B₂VW (Amm2)
functional: r2SCAN meta-GGA
volume per atom: 9.7 Å3/atom

CdZn3S3Te (P3m1), Cu substituting for Cd (next to 1 S and 3 Te), 1 in 6
functional: HSE06 hybrid DFT
calculated widest band gap in the vicinity of the Fermi level: 0.257 eV
calculated E_LUMO − E_HOMO: 0.000 eV

NbTi5C6 (C2/m)
functional: PET-OMat-S (machine-learned potential)
frequency of the lowest Γ-point optical mode (negative values denote imaginary frequencies): 213.7 cm^-1

Ti2Au2C (R-3m)
functional: PET-OMAD-S (machine-learned potential)
remark: without LO-TO splitting
maximum zone-center phonon frequency (no LO-TO splitting): 661 cm^-1